Computed values

Formula  Space group  Theory  Theoretical density [g/cm³]  Energy above the convex hull of competing phases [meV atom⁻¹]  Cohesion energy [eV atom⁻¹]
trigonal Mg$_{2}$KPCl$_{2}$  P$\bar{3}$m1, #164  r2SCAN+rVV10  2.04  66  3.40
rhombohedral bismuth ruthenium fluoride (BiRuF$_{6}$)  R$\bar{3}$, #148  r²SCAN  5.83  69  3.90